DFT results

Task: estimate the DFT-r2SCAN result for cubic ZnGa5O8 (F-43m).
Answer: shear modulus 71 GPa and Young's modulus 189 GPa

Q: What does DFT-HSE06 give for tetragonal TiSn5O12 (P-42_1m)?
A: The density is 6.55 g/cm³ and the energy above competing phases is 20 meV/atom.

Q: What does DFT-r2SCAN give for monoclinic LiMn3Ge2Te6(10-1) (C2/m)?
A: The work function is 4.76 eV.

Task: estimate the DFT-r2SCAN result for Hf2Nb3Cu2 (I4/mmm).
Answer: net magnetic moment 0.00 μB per atom

Task: estimate the DFT-r2SCAN result for tetragonal Nb2MoTc2 (P4mm).
Answer: net magnetic moment 0.00 μB per atom

Task: estimate the derived from AMSET without the carriers' screening of phonons (r2SCAN's bands fitted to HSE06's, with spin-orbit coupling), and from the phonons' Boltzmann equation (r2SCAN+rVV10) result for tetragonal RbTlIn2Se4 (P4/nbm) (temperature: 300).
Answer: peak figure of merit with electrons at 600 K for the lattice scaled from 300 K 0.46

Q: What does G0W0 from r2SCAN give for tetragonal Ta5ZnGe2 (I4/mcm) (start: r²SCAN)?
A: The lifetime of electrons at 2 eV by G0W0 is 12.5 fs, the inelastic mean free path of electrons at 2 eV by G0W0 is 4.8 nm, the lifetime of holes at 2 eV by G0W0 is 6.3 fs, the inelastic mean free path of holes at 2 eV by G0W0 is 1.1 nm and the inelastic mean free path of electrons at 5 eV by G0W0 is 0.6 nm.

Q: What does DFT-r2SCAN give for orthorhombic LiSiAsTe (Pca2_1)?
A: The volume is 25.2 Å³ per atom.

Task: estimate the G0W0 from r2SCAN, with spin-orbit coupling where it matters, averaged at 300 K, over all directions result for BiScO3 (R3c).
Answer: mean hole mass by G0W0 3.20 mₑ

Task: estimate the DFT-r2SCAN result for orthorhombic Zr4Nb4Ni (Cmc2_1).
Answer: calculated band gap 0.00 eV

Q: What does isotropic Eliashberg theory in r2SCAN give for trigonal Sc6O5N (P-3m1)?
A: The superconducting temperature by isotropic Eliashberg theory in r2SCAN is 13.9 K.

Q: What does harmonic phonons (r2SCAN+U, with PBEsol+U's Born charges) give for tetragonal NiMn4O5 (I4/m) (element: O)?
A: The root-mean-square displacement of O along one axis at 0 K by r2SCAN+U is 0.0569 Å and the root-mean-square displacement of O along one axis at 298 K by r2SCAN+U is 0.078 Å.